First-principles data

Task: estimate the r²SCAN result for Si diffusing along a symmetric Σ5 (310)[001] tilt boundary in BCC molybdenum (remark: this method missed its lab check).
Answer: energy of the substitutional Si above the most stable state of Si there 0.00 eV and energy of the Si interstitial or interstitialcy above the most stable state of Si there 0.49 eV

Task: estimate the r²SCAN result for intergranular diffusion of Si along the Σ5 (310)[001] symmetrical tilt boundary in fcc Cu (remark: this method missed its lab check).
Answer: energy of the substitutional Si above the most stable state of Si there 0.00 eV, energy of the pair of substitutional Si and a vacancy on Cu sites above the most stable state of Si there 0.52 eV and energy of the Si interstitial or interstitialcy above the most stable state of Si there 0.21 eV